DLPNO-CCSD(T)/CBS//B3LYP-D4 plus ωB97M-V/SMD solvation predicts that aqueous-phase scission of the silicon–oxygen bond in Si(OSiH₃)F₂-OSiH₃ (a molecular model for SiO₂) by HCl (1 M pre-complexed etchant, +3 explicit H2O, associative route) (remark: this method missed its lab check) has a G_rel of the reactant complex (RC) at 25 °C, with the infinitely separated reactants set to zero of 27.5 kJ/mol, a free energy of the Si–O bond-forming transition state TS1 relative to the isolated reactants at 25 °C of 66.1 kJ/mol, a free-energy difference at 25 °C (first intermediate, an adduct, minus separated reactants) of 57.0 kJ/mol, a relative Gibbs energy of TS2 (Si-Cl formation and H transfer, 25 °C, separated reactants = 0) of 102.5 kJ/mol, a ΔG(separated reactants → adduct Int2) at 25 °C of 85.7 kJ/mol and a G_rel of the 3rd TS (Si-O bond-breaking step, T = 25 °C, zero at isolated reactants) of 98.3 kJ/mol.
r²SCAN predicts that an H atom (neighbours Zn at 1.59 Å (which has 3 O), In at 1.93 Å (5 O); nearest O at 2.67 and 2.70 Å) at interstitial H (charge -1; as H on metal; nearest metals Zn at 1.6 Å, In at 1.9 Å, Zn at 2.6 Å, Ga at 3.0 Å and In at 3.3 Å) in amorphous-phase InGaZnO₄ (remark: such values missed their lab check, which had only other elements; a learned potential made the glass; usually not the lowest form at this charge) has a ²H QCC (C_Q) of 0.077 MHz and an asymmetry parameter η of the electric field gradient tensor of 0.18.
HSE06 on r²SCAN+rVV10 geometries gives halite-type Ga₀.₇₅Sc₀.₂₅N with gadolinium replacing 2.08% of the host cations (unstressed, disorder represented by a single Ga₃₅Sc₁₂GdN₄₈ quasirandom cell) (remark: this method missed its lab check; 4f levels left out) a calculated E_gap (counting any defect levels) of 2.60 eV.
r²SCAN ΔSCF gives the metal atom (of those within 4 Å) whose 1s level changes most at interstitial H (charge +1) in amorphous In2O3 (remark: not checked against measurements; a learned potential made the glass; some sites aren't minima in HSE06; some sites include a lasting rearrangement of the glass) a site-to-site variation (1σ) in the In 3d core-level shift across the 16 sites where the atom in question is In of 0.26 eV.
r²SCAN+rVV10//rev-vdW-DF2 predicts that solid Mo(C5H12N2S)2(CO)4 (C5H12N2S has SMILES CN(C)C(=S)N(C)C) (molecular solid, space group: P1̄, formula units per primitive cell: 2) (remark: the same calculation in rev-vdW-DF2 missed its lab check on differences between like compounds) has a sublimation energy excluding zero-point and thermal contributions of 185.0 kJ/mol and a Δ_subH at 298 K (approximated by static Δ_subE − 2RT) of 180.1 kJ/mol.
RPBE//r²SCAN+rVV10 gives the etch step *WO2 + *Cl → WO2Cl(g) (the W is an adatom, and takes Cl from the terrace) on W(110) with 3.5 Cl/nm² on the terrace (1.13 nm² slab cell) (remark: not checked against measurements; the open-shell product is less sure) a reaction energy with the separated products as the final state of 4.08 eV and a reaction energy of the product desorption step of 3.78 eV.
r²SCAN+rVV10 on r²SCAN geometries gives an added Ca atom in a-SiBCN (8% H) (q = 0, average of the lowest-energy sites of the cells) (remark: not checked against measurements; the glass is a bond-switching model; the guest binds to a flaw of the glass in some cells; the glass settled further in some cells) a dissolution energy relative to bulk Ca of -3.65 eV and a solution energy relative to a free calcium atom of -5.89 eV.
r²SCAN+rVV10//rev-vdW-DF2 gives cleavage of chlorine from surface-bound SiClF₂, with SiF₂ and Cl both staying adsorbed, on Mo₅Si₃(110) terminated by silicon (remark: not checked against measurements) a reaction energy with each species adsorbed separately of -0.63 eV.